bare (0001) face of ruthenium, reaction RuCpEt(CO)2 → C9H9O2Ru* + H* (by C-H scission; RuCpEt(CO)2 = dicarbonyl(cyclopentadienyl)(ethyl)ruthenium) at a full inhibitor layer of aniline (bound by aniline → C6H6N* + ½ H2; 1.9 per nm²), 1.57 nm² supercell by r²SCAN+rVV10 (remark: an unconfirmed saddle) => Bader charge of the reacting Ru atom at the transition state 0.14 e, Bader charge of the reacting C atom at the transition state -0.28 e, Bader charge of the reacting H atom at the transition state -0.04 e